Simulation summary

Calculations on a surface Ir atom (bonded to 9 Ir, and to Cl of the adsorbate; 1.2 Å below the adsorbate-free surface's top heavy atom; one of 3 alike) beside reacted WOCl4 (split into Cl3OW (on Ir and O) and Cl (on Ir)) on (2×2)-O_fcc/Ir(111) at θ_O = 0.25 (surface coverage 0.98 nm⁻²) with PBEsol ΔSCF on r2SCAN+rVV10 geometries (remark: its lab check passed, but had no case like this; other products may be lower) yield a core-level Ir 4f7/2 binding energy (from the Fermi level, calibrated to one measured line) of 60.58 eV and a core-level Ir 4f7/2 binding-energy shift (relative to the substrate's own line) of -0.23 eV. With HSE06 ΔSCF on r2SCAN+rVV10 geometries, we obtain for an Ir atom (in C6H8Ir; bonded to 4 C, and to O of the surface) of the adsorbed product of the step O-H* + Ir(MeCp)(chd) → O-Ir(chd)* + MeCpH (chd = 1,3-cyclohexadiene) on SiO₂(101) (α-cristobalite, single SiOH: 4.9 nm⁻²) (surface coverage 0.61 nm⁻²) (remark: its lab check passed, but had no case like this; its calibration, in a metal, may not carry over; the product may have lower forms; less sure for a transition metal in a compound) a core-level Ir 4f7/2 binding energy (from the vacuum level of the adsorbate-free surface, calibrated to one measured line) of 66.91 eV.